DFT results

According to HSE06 + SOC, holes in tetragonal CuGa2AsTe2 [I-4m2, No. 119] has a 900 K Seebeck coefficient when doped to 1e+18 carriers per cubic centimeter of 482 uV/K, a 900 K Seebeck coefficient when doped to 1e+19 carriers per cubic centimeter of 397 uV/K, a 900 K Seebeck coefficient when doped to 1e+20 carriers per cubic centimeter of 220 uV/K and a 900 K Seebeck coefficient when doped to 1e+21 carriers per cubic centimeter of 97 uV/K.

At the r2SCAN + SOC level, electrons in Ag2HgSnSe2S2 [C2] (remark: The undoped crystal's own electrons and holes change the coefficient by 10 μV/K or more up to 10¹⁸ per cm³ at 600 K and up to 10¹⁹ at 900 K, and the second set's often at heavier doping and lower temperature too. Those values hang on the gap, and on giving electrons and holes the same relaxation time. r2SCAN usually makes a gap too narrow. HSE06 gives these bands a gap of 0.74 eV) shows a maximum S²σ/τ at 900 K for abs(S) ≥ 100 μV/K of 5.4 ×10¹⁰ W/(m K² s).

At the HSE06 + SOC level, conduction-band electrons in defect chalcopyrite HgGa2S4 [I-4, No. 82] shows a peak thermoelectric power factor per relaxation time at 300 K of 1.9 ×10¹⁰ W/(m K² s), a peak thermoelectric power factor per relaxation time at 600 K of 5.3 ×10¹⁰ W/(m K² s) and a peak thermoelectric power factor per relaxation time at 900 K of 10 ×10¹⁰ W/(m K² s).

According to HSE06 hybrid DFT, SrBi2O4 [R-3m] has an ε_∞ of 4.28, a refractive index n of 2.07, an optical anisotropy Δn of 0.207, a reflectance R (hν < E_g) of 0.121 and an electronic contribution to the polarizability of 16.7 Å³ per formula unit.

At the r2SCAN meta-GGA level, orthorhombic NdYbS3 [Cmcm, No. 63] (T = 600 K) shows a lattice thermal conductivity along the a axis within a single 100 nm grain of 1.6 W/m·K, a lattice thermal conductivity along the b axis within a single 100 nm grain of 0.73 W/m·K and a c-axis κ_ph within one 100 nm crystallite of 0.77 W/m·K.

At the r2SCAN + SOC level, conduction-band electrons in cubic ordered AlSb0.125As0.875 [F-43m, No. 216] shows a 300 K Seebeck coefficient when doped to 1e+18 carriers per cubic centimeter of -327 uV/K, a 300 K Seebeck coefficient when doped to 1e+19 carriers per cubic centimeter of -148 uV/K and a 300 K Seebeck coefficient when doped to 1e+20 carriers per cubic centimeter of -49 uV/K.

At the r2SCAN meta-GGA level, orthorhombic Na2CuP [Cmcm, No. 63] shows a highest polar LO phonon frequency of 396 cm⁻¹.

According to r2SCAN+rVV10, trigonal NiGa2S4 [P-3m1, No. 164] (T = 300 K) has a κ_ph ∥ a of 26 W/m·K, a lattice thermal conductivity κ_l in the b direction of 26 W/m·K and a κ_lat (c axis) of 2.8 W/m·K.